DFT results

* formation of the CClI⁺/F⁻ ion pair in electron collisions with free CFClI molecules: r²SCAN-D4//ωB97X-D3(BJ) (remark: not checked against measurements) thermochemical threshold at 0 K 9.52 eV
* lone W ad-atom on Mo(100): PBEsol shortest distance to an Mo atom at the most stable adsorption site 2.52 angstrom, adsorption height at the most stable site, measured from the clean surface's topmost atom 1.40 angstrom, Bader charge at the most stable site -0.31 e, abs(m$_s$) of the adatom from Hirshfeld partitioning, lowest-energy adsorption site 0.00 μ_B